Computed values

The (001) facet of B1 HfN (film 9.0 angstroms in thickness) was studied in DFT-r2SCAN (remark: doubtful: it includes the strain energy of another functional's geometry), where its surface energy equals 1.72 J/m2.

Within MACE-MPA-0 (machine-learned potential), the (100) facet of cubic GeTe (#225) (film 6.0 angstroms in thickness) (remark: doubtful: the cells may differ in a second way, such as a distortion that only some of them made, so their differences needn't come from the stated change) is found to have a surface energy of 0.10 J/m2.

The (100) surface of ε-Cu3Sn (Pmmn) (8.5 Å film) was studied in DFT-PBE (remark: doubtful: it includes the strain energy of another functional's geometry), where its surface energy equals 0.76 J/m2.

Within PET-OMAD-S (machine-learned potential), the (101) facet of InTe (#140) (film 8.1 angstroms in thickness) is found to have a surface energy of 0.42 J/m2.

The (11-20) surface of In3PAsSb (P3m1) (6.5 Å film) was studied in DFT-PBE (remark: doubtful: it includes the strain energy of another functional's geometry), where its surface energy equals 0.44 J/m2.

Within MACE-MPA-0 (machine-learned potential), the (11-20) surface of NaNbO3 (R3c) (10.8 Å film) is found to have a surface energy of 0.82 J/m2.

Within DFT (LDA), the (010) surface of Al2AsN (Cm) (7.1 Å film) (remark: doubtful: it includes the strain energy of another functional's geometry) is found to have a surface energy of 0.63 J/m2.

The (11-20) surface of ScCuS2 (P3m1) (5.6 Å film) was studied in MACE-MPA-0 (machine-learned potential), where its surface energy equals 0.65 J/m2.

The (100) surface of WMoSi4 (C2/m) (15.6 Å film) was studied in DFT-PBE (remark: doubtful: it includes the strain energy of another functional's geometry), where its surface energy equals 2.48 J/m2.

The (100) surface of ZrVSi (P4/nmm) (11.1 Å film) was studied in PET-OMat-S (machine-learned potential), where its surface energy equals 2.37 J/m2.

The (11$\bar{2}$0) facet of C$_5$Ge (#156) (film 4.1 angstroms in thickness) was studied in SCAN (remark: doubtful: it includes the strain energy of another functional's geometry), where its surface energy equals 1.45 J/m2.

Within DFT (LDA), the (001) facet of AsBeLi (#129) (film 12.1 angstroms in thickness) is found to have a surface energy of 0.42 J/m2.